Computed values

Calculations on substitutional N at the O site in a-InGaZnO with In:Ga:Zn = 3:2:1 (averaged across sites) with HISS (remark: a learned potential made the glass; not checked against measurements, and a related check on crystals missed) yield a transition level below conduction band (+1/-1) of 1.31 eV and a transition level above valence band (+1/-1) of 2.05 eV.